Computed values

- Sc-Ru-In compound Sc2Ru3In (Cmmm), (100) surface, 8.8 Å film: LDA (VWN) (remark: doubtful: it includes the strain energy of another functional's geometry) surface formation energy 2.2 J m-2
- Zn-Al compound Zn7Al (I4/mmm), (100) surface, 3.9 Å film: DFT (PBEsol) surface formation energy 1.1 J m-2
- Zr4NS (100) surface (I41md), 7.9 Å film: hybrid DFT (HSE06) (remark: doubtful: it includes the strain energy of another functional's geometry) surface formation energy 1.7 J m-2
- CsAlTe2 (C2/c), (001) surface, 11.9 Å film: BLYP (remark: doubtful: it includes the strain energy of another functional's geometry) surface formation energy 0.2 J m-2
- Cd3S2Se (10-10) surface (P63mc), 3.6 Å film: DFT (PBEsol) surface formation energy 0.3 J m-2
- V-Mn-Al compound VMnAl2 (F-43m), (110) surface, 12.4 Å film: DFT (LDA) (remark: doubtful: it includes the strain energy of another functional's geometry) surface formation energy 2.8 J m-2
- CrMoCN (11-20) surface (P3m1), 7.0 Å film: MACE-MPA-0 (machine-learned potential) surface formation energy 2.3 J m-2
- lithium aluminum gallium oxide (Li3AlGa2O6) (Cm), (010) surface, 4.6 Å film: DFT (LDA) (remark: doubtful: it includes the strain energy of another functional's geometry) surface formation energy 1.2 J m-2
- RhPt8Pd2 (C2/m), (100) surface, 20.3 Å film: WC (remark: doubtful: it includes the strain energy of another functional's geometry) surface formation energy 2.3 J m-2
- magnesium cadmium selenide (Mg2CdSe3) (Cc), (010) surface, 19.0 Å film: DFT (r2SCAN) surface formation energy 0.5 J m-2
- yttrium ruthenium silicide (YRuSi) (P4/nmm), (100) surface, 18.7 Å film: DFT (r2SCAN) surface formation energy 1.8 J m-2
- beryllium zinc sulfide (BeZnS2) (I-42d), (110) surface, 5.4 Å film: DFT (PBEsol) surface formation energy 0.7 J m-2
- CuZnTe2 (P3m1), (11-20) surface, 6.2 Å film: hybrid DFT (HSE06) (remark: doubtful: it includes the strain energy of another functional's geometry) surface formation energy 0.3 J m-2
- Pd-Ni-Au-In compound PdNiAuIn2 (P3m1), (11-20) surface, 6.5 Å film: DFT (r2SCAN) surface formation energy 1.0 J m-2
- manganese cobalt silicide (Mn5Co6Si) (Immm), (001) surface, 11.9 Å film: DFT (PBEsol) surface formation energy 2.9 J m-2
- Mo-Pt-Ni compound MoPt3Ni3 (P63/m), (0001) surface, 4.3 Å film: vdW-DF2 (remark: doubtful: it includes the strain energy of another functional's geometry) surface formation energy 1.1 J m-2